Calculated properties

C10H6O6 (space group C2/c, #15), pressure: 1 GPa
functional: rVV10
remark: without LO-TO splitting
maximum zone-center phonon frequency (no LO-TO splitting): 3230 cm⁻¹

Ga2Li3Ni3 (space group Pmmm, #47)
functional: DFT (PBEsol)
remark: without LO-TO splitting
maximum zone-center phonon frequency (no LO-TO splitting): 496 cm⁻¹